Simulation summary

Task: estimate the RPBE result for a Ga6NiCa(102) slab (space group No. 123) (remark: relaxed again to a volume 8% larger than its try's).
Answer: adsorption energy of H by RPBE -0.13 eV, adsorption energy of CO by RPBE -0.81 eV and adsorption energy of H less that of CO by RPBE 0.68 eV

Task: estimate the RPBE result for a Hf5Se4(110) slab (space group No. 87).
Answer: adsorption energy of H by RPBE -0.37 eV, adsorption energy of OH by RPBE -1.39 eV and adsorption energy of H less that of OH by RPBE 1.02 eV

Q: What does RPBE give for the (010) surface of YMgNi (space group Cmcm)?
A: The adsorption energy of H by RPBE is -0.66 eV, the adsorption energy of CH3 by RPBE is 0.44 eV and the adsorption energy of H less that of CH3 by RPBE is -1.10 eV.

Task: estimate the RPBE result for the (100) surface of LaYMn4Si4 (space group P4/mmm) (slab: large).
Answer: adsorption energy of H by RPBE -0.88 eV, adsorption energy of N by RPBE -1.47 eV and adsorption energy of H less that of N by RPBE 0.593 eV

Task: estimate the RPBE result for AlMgSi (space group No. 62).
Answer: adsorption energy of H by RPBE -0.16 eV

Q: What does RPBE give for the (121) surface of Sc3Cu4Ga4 (space group Immm)?
A: The adsorption energy of H by RPBE is -0.463 eV.

Task: estimate the RPBE result for a Cu2PrGe2(103) slab (space group No. 139).
Answer: adsorption energy of H by RPBE 0.20 eV, adsorption energy of S by RPBE -1.19 eV and adsorption energy of H less that of S by RPBE 1.39 eV

Q: What does RPBE give for a Ba2As(110) slab (space group No. 139)?
A: The adsorption energy of H by RPBE is -0.42 eV, the adsorption energy of CH3 by RPBE is 0.70 eV and the adsorption energy of H less that of CH3 by RPBE is -1.12 eV.